Calculated properties

* Ge₃Hf₃N₈ in No. 6: hybrid DFT (HSE06) computed lowest direct bandgap 2.747 eV
* CdBe2N2 in P-3m1, on the lattice of MgBe2N2: DFT-PBEsol computed lowest direct bandgap 3.831 eV
* Al₃Y₂BN₆ in No. 8: HSEsol computed lowest direct bandgap 3.409 eV
* ordered Ga₀.₅Al₀.₅N in No. 166, -2% biaxial strain in the (0001) plane: GLLB-SC computed lowest direct bandgap 5.048 eV
* InSe in I4/mcm, on the lattice of InTe: DFT-PBEsol (remark: doubtful: the gap is so narrow that the bands may be crossed or inverted) computed lowest direct bandgap 0.138 eV; vs expt.: unstrained InSe (rhombohedral, R3m): smallest direct gap = 1.35 eV
* GeSi2O6 in C2, -1.2% uniaxial strain along [001]: GLLB-SC computed lowest direct bandgap 8.211 eV
* zinc-blende GaN in F-43m, +2.25% uniaxial strain along [111], other dimensions held: HSE06@PBE computed lowest direct bandgap 2.521 eV; vs expt.: unstrained GaN (zincblende, F-43m): band gap = 3.23 eV (298 K)
* hydrogen (H) in No. 139: rev-vdW-DF2 computed lowest direct bandgap 9.563 eV; vs expt.: H2 (solid, P63/mmc): band gap = 15.0 eV (solid molecular hydrogen)